Simulation summary

ZrPt5Co2 (#139) (AFM, alternating (001) planes) was studied in GGA-PBEsol, where its electronic DOS in a window of about ±0.4 eV centered on the Fermi energy equals 0.949 states/eV per atom, its largest local magnetic moment (spin contribution) equals 1.907 μ_B and its total energy with respect to the ferromagnetically initialised solution equals 9.55 meV per Co atom.

Within r²SCAN, TiNb2 (#194) is found to have an electronic DOS in a window of about ±0.4 eV centered on the Fermi energy of 1.429 states/eV per atom.

Sb3AsS3 (#166) (+1.5% (0001) biaxial strain) was studied in r2SCAN+D3(BJ), where its electronic DOS in a window of about ±0.4 eV centered on the Fermi energy equals 0.087 states/eV per atom, its total energy per atom referenced to zero strain equals 3.499 meV atom⁻¹ and its mean in-plane stress (negative in compression) equals 1.468 GPa.

Ru4CuAl3 (P4/mmm) was studied in mBEEF, where its electronic DOS in a window of about ±0.4 eV centered on the Fermi energy equals 0.884 states/eV per atom.

Within r²SCAN, LaRh2Si2 (#139) is found to have an electronic DOS in a window of about ±0.4 eV centered on the Fermi energy of 0.496 states/eV per atom and an ω_max(Γ) of the simulation cell of 340.6 cm⁻¹.

Within GGA-PBEsol, Ni12InSi3 (#123) is found to have an electronic DOS in a window of about ±0.4 eV centered on the Fermi energy of 0.824 states/eV per atom, a modulus of rigidity (Hill average) of 100.6 GPa, an E_VRH of 262.1 GPa, an elastic constant C11 of 312.9 GPa, an elastic constant C12 of 176.0 GPa and an elastic constant C13 of 174.9 GPa.

TaNbWMo (F-43m) was studied in DFT-LDA, where its electronic DOS in a window of about ±0.4 eV centered on the Fermi energy equals 0.724 states/eV per atom.

Sn2VMo2Se10 (#164) (same cell size and shape as Sn2VMo2S10) was studied in HSE, where its electronic DOS in a window of about ±0.4 eV centered on the Fermi energy equals 0.230 states/eV per atom, its near-EF spin polarization equals 24.55 % and its largest local magnetic moment (spin contribution) equals 1.734 μ_B.

Mg2Ru3O8 (#12) was studied in OFR2, where its electronic DOS in a window of about ±0.4 eV centered on the Fermi energy equals 0.572 states/eV per atom, its near-EF spin polarization equals -27.11 % and its largest local magnetic moment (spin contribution) equals 1.289 μ_B.

Rh4Pt6NiRu (#2) (same cell size and shape as Rh4Co6NiRu) was studied in r²SCAN, where its electronic DOS in a window of about ±0.4 eV centered on the Fermi energy equals 1.180 states/eV per atom.

Li2WF6 (#149) was studied in r²SCAN (remark: doubtful: the average over energy may be far from the value at the Fermi level itself, and can even change the other way), where its electronic DOS in a window of about ±0.4 eV centered on the Fermi energy equals 0.843 states/eV per atom.

Ir3NiSi2 (#115) was studied in GGA-PBEsol, where its electronic DOS in a window of about ±0.4 eV centered on the Fermi energy equals 0.621 states/eV per atom.

Within rSCAN, YNi4Si6 (I-42m) is found to have an electronic DOS in a window of about ±0.4 eV centered on the Fermi energy of 0.373 states/eV per atom.

Within DFT-LDA, IrCu4Al7 (#35) (16 GPa) is found to have an electronic DOS in a window of about ±0.4 eV centered on the Fermi energy of 0.290 states/eV per atom.

FePd8 (I4/mmm) (spins alternating (110) planes) was studied in r²SCAN, where its electronic DOS in a window of about ±0.4 eV centered on the Fermi energy equals 1.019 states/eV per atom, its largest local magnetic moment (spin contribution) equals 3.576 μ_B and its E − EFM (reference started ferromagnetic) equals 119.7 meV per Fe atom.

Within vdW-DF2, Zr8Co3Cu (#21) is found to have an electronic DOS in a window of about ±0.4 eV centered on the Fermi energy of 1.362 states/eV per atom.